First-principles data

- Pt3AuZn4 (P4/mmm, tetragonal), (110) facet, thickness t = 8.1 Å: HISS mean density of states in a window of roughly ±0.2 eV centred on EF 0.252 states/eV per atom